DFT results

gas-phase EI fragmentation SiFBrI2 + e⁻ → [SiFBrI]⁺ + I + 2e⁻
functional: PBE0-D3(BJ)//ωB97X-D3(BJ)
remark: not checked against measurements
thermochemical threshold energy at 0 K: 10.83 eV

amorphous SiO2 with F (rearranged, 5.5 HF adsorbed per nm²), 1.45 nm² slab cell
functional: r²SCAN+rVV10
remark: a rebuilt layer, which a real surface needn't reach; from a provisional projection; one patch of a glass that a learned potential made
mean F-Si ICOHP (added F bonded to 1 Si): -9.09 eV
mean F-Si bond order ICOBI (added F bonded to 1 Si): 0.68